Computed values

Within the study of adsorption in the RPA (on RPBE's orbitals and structures), the (111) L12 TiIr3 surface is found to have an energy of CO on one atom less that at its best other site, in the RPA of -0.11 eV.
Within the study of adsorption in the RPA (on RPBE's orbitals and structures), the (01-12) AgAu surface (R-3m, #166) is found to have an energy of CO on one atom less that at its best other site, in the RPA of 0.02 eV.
Within the study of adsorption in the RPA (on RPBE's orbitals and structures), the (0001) Ti2V2C3 surface (R-3m, #166) (sites: 2) is found to have an energy of CO on one atom less that at its best other site, in the RPA of 0.42 eV.
The (01-12) surface of Li2CuGa2 (R-3m) was studied in the study of adsorption in the RPA (on RPBE's orbitals and structures), where its energy of CO on one atom less that at its best other site, in the RPA equals -0.08 eV.
The (100) surface of BaPt2Al (Pmmn) was studied in the study of adsorption in the RPA (on RPBE's orbitals and structures), where its energy of CO on one atom less that at its best other site, in the RPA equals 0.08 eV.
the (001) NbNi2Ir surface (Cmcm, #63) was studied in the study of adsorption in the RPA (on RPBE's orbitals and structures), where its energy of CO on one atom less that at its best other site, in the RPA equals -0.25 eV.
The (001) surface of PrRh2Pb (Pmma) was studied in the study of adsorption in the RPA (on RPBE's orbitals and structures), where its energy of CO on one atom less that at its best other site, in the RPA equals -0.07 eV.
the (001) NaSrHg surface (I4/mmm, #139) was studied in the study of adsorption in the RPA (on RPBE's orbitals and structures), where its energy of CO on one atom less that at its best other site, in the RPA equals 0.11 eV.
Within the study of adsorption in the RPA (on RPBE's orbitals and structures), the (001) surface of Zr2Zn3Ga3 (Pmmm) is found to have an energy of CO on one atom less that at its best other site, in the RPA of -0.07 eV.
Within the study of adsorption in the RPA (on RPBE's orbitals and structures), the (001) ThCr2Si2-type ScCo2Si2 surface is found to have an energy of CO on one atom less that at its best other site, in the RPA of 0.30 eV.
the (001) NbRh surface (Pmma, #51) was studied in the study of adsorption in the RPA (on RPBE's orbitals and structures), where its energy of CO on one atom less that at its best other site, in the RPA equals -0.11 eV.
the (10-10) Zr3Pd3Al2 surface (P6_3/mcm, #193) was studied in the study of adsorption in the RPA (on RPBE's orbitals and structures), where its energy of CO on one atom less that at its best other site, in the RPA equals 0.51 eV and its energy of H on one atom less that at its best other site, in the RPA equals 0.50 eV.
the (111) ScIr2In surface (P4/mmm, #123) was studied in the study of adsorption in the RPA (on RPBE's orbitals and structures), where its energy of CO on one atom less that at its best other site, in the RPA equals -0.34 eV.
Within the study of adsorption in the RPA (on RPBE's orbitals and structures), the (010) TiGaSi surface (Cmcm, #63) is found to have an energy of CO on one atom less that at its best other site, in the RPA of 0.03 eV.
Within the study of adsorption in the RPA (on RPBE's orbitals and structures), the (111) surface of TaRu3 (Pm-3m) (sites: 2) is found to have an energy of CO on one atom less that at its best other site, in the RPA of 0.11 eV.
The (0001) surface of Tc3Pd (P63/mmc) was studied in the study of adsorption in the RPA (on RPBE's orbitals and structures), where its energy of CO on one atom less that at its best other site, in the RPA equals 0.02 eV.